Simulation summary

At the r2SCAN+rVV10 level, Li3MgGa4O7N (space group Cm) shows a mass density of 5.24 g/cm^3 and a cohesive energy per atom of 4.77 eV atom⁻¹.

According to DFT (r2SCAN), Mg6B14O26(SO4) (space group R3) has a mass density of 2.95 g/cm^3, an energy relative to the most stable decomposition products of 54 meV atom⁻¹ and a cohesive energy per atom of 6.23 eV atom⁻¹.

At the DFT (r2SCAN) level, MgBeAl2Si2N6 (space group P21) shows a mass density of 3.20 g/cm^3, an energy relative to the most stable decomposition products of 52 meV atom⁻¹ and a cohesive energy per atom of 5.64 eV atom⁻¹.

At the DFT (r2SCAN) level, Na2BiNbO6 (space group R3) shows a mass density of 5.94 g/cm^3, an energy relative to the most stable decomposition products of 40 meV atom⁻¹ and a cohesive energy per atom of 4.76 eV atom⁻¹.